With optB88-vdW on rev-vdW-DF2 geometries, we obtain for an ordered monolayer of the carboxylic acid C7H6O2 (R-COOH → RCOO* + ½ H2, R = phenyl) on Ti(0001) (clean surface) (coverage 4.49 molecules nm⁻², 2 per surface cell) (remark: not checked against measurements; r2SCAN+rVV10's magnetism here may be an artefact; noisy by about 0.05 eV) a φ (uncoated substrate) of 4.58 eV.
With optB88-vdW on rev-vdW-DF2 geometries, we obtain for an ordered monolayer of the amine C6H7N (R-NH2 → RNH2*, R = phenyl) on Ta-terminated (0001) face of θ-TaN (coverage 3.36 molecules nm⁻², 1 per surface cell) (remark: not checked against measurements; noisy by about 0.05 eV) a φ (uncoated substrate) of 5.26 eV.